First-principles data

ordered CdSe₀.₂S₀.₈ [R3m, #160], n-type conduction by HSE06 + SOC → S at carrier concentration 1e+18 cm⁻³ and T = 300 K -262 μV/K, S at carrier concentration 1e+19 cm⁻³ and T = 300 K -97 μV/K, S at carrier concentration 1e+20 cm⁻³ and T = 300 K -28 μV/K